Calculated properties

compound, system, functional, remark, result
amorphous In-Zn oxide (In:Zn = 1:1), "O atom (bonded to 3 In and 1 Zn at 1.93 to 2.27 Å), defect-free, quenched sample 3", r2SCAN, such values missed their lab check; a learned potential made the glass, electric quadrupole coupling constant C_Q of the O-17 nucleus 2.11 MHz; EFG asymmetry parameter η 0.38
low-density a-InGaZnO4 model with ρ = 5.53 g·cm⁻³, "O atom (bonded to 1 In and 3 Zn; 3.07 Å from the defect) at an O vacancy holding two H (charge 0; as two H on metals; the missing O was bonded to 2 In and 1 Zn; nearest metals In at 2.0 Å, Zn at 2.1 Å, In at 2.1 Å, Zn at 3.6 Å and Zn at 3.6 Å)", r2SCAN, "such values missed their lab check; a learned potential made the glass; the sign means little, as η is near 1", electric quadrupole coupling constant C_Q of the O-17 nucleus -3.09 MHz; EFG asymmetry parameter η 0.91
amorphous In-Ga-Zn-O (In:Ga:Zn = 1:2:1), "O atom (bonded to 2 In, 1 Ga and 1 Zn; 3.77 Å from the defect) at interstitial H (charge +1; as a hydroxyl; nearest metals In at 2.7 Å, Ga at 2.9 Å, In at 2.9 Å, Ga at 3.2 Å and Ga at 3.3 Å)", HSE06 on r2SCAN geometries, such values missed their lab check; a learned potential made the glass; includes a lasting rearrangement of the glass, electric quadrupole coupling constant C_Q of the O-17 nucleus -0.71 MHz
amorphous In-Ga-Zn-O (In:Ga:Zn = 5:1:6), "O atom (bonded to 2 In and 2 Zn; 2.67 Å from the defect) at interstitial H (charge -1; as H on metal; nearest metals Zn at 1.7 Å, In at 2.0 Å, In at 2.8 Å, In at 3.0 Å and Zn at 3.1 Å)", LAK on r2SCAN geometries, "such values missed their lab check; a learned potential made the glass; usually not the lowest form at this charge; the sign means little, as η is near 1", electric quadrupole coupling constant C_Q of the O-17 nucleus 1.97 MHz